Simulation summary

* Cu3Pt4Ni2 (C2/m): DFT-r2SCAN bulk modulus B0 212 GPa
* IrRhHf2 (Cmcm): DFT-r2SCAN bulk modulus B0 200 GPa
* AgPtCa6 (Amm2): DFT-r2SCAN bulk modulus B0 27 GPa
* MgCu2SiS4 (I-42m): DFT-r2SCAN bulk modulus B0 81 GPa
* MnNiIr2 (I-4m2): DFT-r2SCAN bulk modulus B0 254 GPa
* ZnPd2IrSc4 (R-3m): DFT-r2SCAN bulk modulus B0 119 GPa
* AgAlS2O8 (C2/m): DFT-r2SCAN bulk modulus B0 55 GPa
* AlGa2Mo12Si (Pmmm): DFT-r2SCAN bulk modulus B0 247 GPa
* gallium sesquitelluride (Ga2Te3) (Imm2): r²SCAN+rVV10 bulk modulus B0 30 GPa
* AuSe2O5 (C2/c): r²SCAN+rVV10 bulk modulus B0 28 GPa
* Pd2RuY3 (P4/mmm): DFT-r2SCAN bulk modulus B0 102 GPa
* Zn4Ca3Ba (P4/mmm): DFT-r2SCAN bulk modulus B0 31 GPa
* half-Heusler SnPdZr: DFT-r2SCAN bulk modulus B0 129 GPa
* InZnPt2Sr (I-4m2): DFT-r2SCAN bulk modulus B0 94 GPa
* Y6SiTe3Se2 (C2/m): r²SCAN+rVV10 bulk modulus B0 72 GPa
* Ga2PdIrSr (P4/nmm): DFT-r2SCAN bulk modulus B0 107 GPa